| formula | symmetry | system | functional | remark | result |
|---|---|---|---|---|---|
| tetragonal ordered HgS$_{0.5}$Te$_{0.5}$ | I-42d, no. 122 | - | r²SCAN | - | lattice constant a 6.252 Å; lattice constant c 12.46 Å; density 7.649 g/cm³; mean distance to the nearest neighbour 2.649 Å; shortest distance between two atoms 2.588 Å |
| Mg3Pd4Sb | R-3m | neutral Mg vacancy (14-fold site), 32-atom cell, from the pure elements | PET-OMAD-S (machine-learned potential) | - | defect formation energy 2.05 eV |
| Ti8Ta | I4/mmm | (100) surface, 8.7 Å film | PBEsol | - | surface energy 2.07 J/m2 |
| orthorhombic ordered Li$_{2}$MnBr$_{3.75}$Cl$_{0.25}$ | Imm2, no. 44 | - | r²SCAN | - | calculated widest gap near the Fermi level 2.875 eV; calculated gap between filled and empty levels 2.875 eV |
| monoclinic Pt3 S4 Se4 V1 | Pm, no. 6 | two-dimensional structure, 1 layer | HSE06+D3 | - | net moment 0.08 μB/atom |
| tetragonal Ag1 Al3 Ni2 | P4/mmm, no. 123 | point defect N$_\text{i}^{0}$, 24-atom cell | r²SCAN | - | largest shift of a host atom 0.523 Å |
| rhombohedral Cr2 O11 Ta2 | R-3m, no. 166 | two-dimensional structure, 2 layers | r2SCAN+D3(BJ) | - | mean distance to the nearest neighbour 1.715 Å; height between the outermost atoms 16.92 Å; mean spacing of the layers 8.133 Å |
| cubic Ir3 Nb1 | Pm-3m, no. 221 | - | r2SCAN+SOC | - | density of states within about 0.4 eV of the Fermi level 0.410 states/eV per atom |
| hexagonal C2 In1 P1 Ti4 | P-6m2, no. 187 | - | r2SCAN+SOC | doubtful: it includes the strain energy of another functional's geometry | energy of formation -0.99 eV/atom |
| cubic Ag1 Hf3 | Pm-3n, no. 223 | - | PBEsol | - | calculated band gap 0.00 eV |
| tetragonal Ge1 Ni1 Pd1 | P4/nmm, no. 129 | point defect Al$_\text{Pd}$, 1 in 8 | PET-OMat-S (machine-learned potential) | - | substitution energy 1.20 eV |
| monoclinic Al1 Sb2 Ti8 | C2/m, no. 12 | - | PBEsol | - | shortest distance between two atoms 2.728 Å |
| rhombohedral La1 Se1 Te1 Tl1(11-20) slab | R3m, no. 160 | 11.2 Å film | HSE06 | - | surface energy 0.51 J/m2 |
| rhombohedral Cu1 Ga1 Sn1(11-20) slab | R-3m, no. 166 | 10.7 Å film | HISS | doubtful: it includes the strain energy of another functional's geometry | surface energy 0.71 J/m2 |
| ordered CrTeBr$_{0.5}$I$_{0.5}$ | - | point defect Pb$_\text{Cr}$ (next to 2 Br and 4 Te) in a sheet, 1 in 12 | HSE06 | doubtful | work function 6.09 eV |
| Ca1 Pd2 Sn1 | - | (100) thin film, about 8 Å thick (on the ordered crystal's own axes) | PBEsol | - | density of states within about 0.2 eV of the Fermi level 0.545 states/eV per atom |
| rhombohedral I3 Ni1 | R-3, no. 148 | two-dimensional structure, 2 layers | r2SCAN+D3(BJ) | - | calculated band gap 0.00 eV |
| tetragonal Ga4 Pt3 Sn1 Sr2 | P-4m2, no. 115 | - | HSE12s | - | density of states within about 0.4 eV of the Fermi level 0.400 states/eV per atom |
| orthorhombic Ag2 Ba1 Hf1 Se4 | I222, no. 23 | - | PET-MAD-S 1.6 (machine-learned potential) | - | energy of formation -1.20 eV/atom |
| orthorhombic Co5 Ge1 | Cmmm, no. 65 | point defect O$_\text{i}^{0}$, 36-atom cell | r2SCAN+rVV10 | - | density of states within about 0.4 eV of the Fermi level 0.720 states/eV per atom; spin polarisation near the Fermi level -58.92 %; net spin moment of the cell 51.06 μB; largest spin moment on one atom 1.971 μB |
| tetragonal Pt9 Sb1 Sn2 | P4/mmm, no. 123 | point defect N$_\text{i}^{0}$, 24-atom cell | r2SCAN+SOC | - | density of states within about 0.4 eV of the Fermi level 0.409 states/eV per atom |
| rhombohedral Al3 Cu2 Ni2(11-20) slab | R3m, no. 160 | 6.7 Å film | PBEsol | - | calculated band gap 0.00 eV |
| Ca1 Nb1 Rh2 | - | (110) thin film, about 9 Å thick (on the ordered crystal's own axes), with Sr for the outermost Ca | PBEsol | - | mean distance to the nearest neighbour 2.699 Å; height between the outermost atoms 8.141 Å; distance from a replaced site to the nearest atom of the rest of the film 3.259 Å |
| rhombohedral Cd1 In1 Sb1 Se1 | R3m, no. 160 | point defect Ga$_\text{Cd}$, 1 in 7 | r2SCAN+SOC | doubtful: it includes the strain energy of another functional's geometry | substitution energy 1.05 eV |
| monoclinic Al2 As2 In3 N3 | Cm, no. 8 | point defect V$_\text{N}^{0}$ (site 2 of 3), 30-atom cell, from the pure elements | HSE06 | doubtful: it includes the strain energy of another functional's geometry | defect formation energy 2.27 eV |
| tetragonal Ag1 Ba2 O6 Sb1(100) slab | I4/m, no. 87 | 8.4 Å film | HSE03 | - | electron affinity 5.14 eV |
| rhombohedral Au2 In1 Sr1 | R-3m, no. 166 | point defect Ge$_\text{In}$, 1 in 8 | vdW-DF2 | - | density of states within about 0.4 eV of the Fermi level 0.487 states/eV per atom |
| rhombohedral Ca2 La1 O6 Ru1 | R-3, no. 148 | point defect Co$_\text{Ru}$, 1 in 4 | PBEsol | doubtful: the moment doesn't fit the electron count, so bands are partly filled on this k-mesh | calculated widest gap near the Fermi level 0.243 eV; calculated gap between filled and empty levels 0.000 eV |
| rock-salt indium monoselenide | Fm-3m, no. 225 | point defect Sc$_\text{In}$, 12.5% Sc | r²SCAN | - | lattice constant a 5.876 Å; mean distance from the doped site to its 6 nearest neighbours 2.754 Å; change in volume per atom 0.694 % |
| hexagonal As1 Os1 Zr1 | P-62m, no. 189 | - | r²SCAN | - | volume 16.5 Å³/atom |
| Hf3TaSe8 | P-3m1 | neutral Hf vacancy (site 2 of 2), 36-atom cell | r2SCAN+D3(BJ) | - | mean outward shift of the defect site's first shell of neighbours -0.057 Å; largest shift of a host atom 0.090 Å |
| triclinic Ca1 Cu11 Si1 | P-1, no. 2 | point defect V$_\text{Cu}^{0}$ (next to 10 Cu), 26-atom cell | PBEsol | - | density of states within about 0.4 eV of the Fermi level 0.330 states/eV per atom |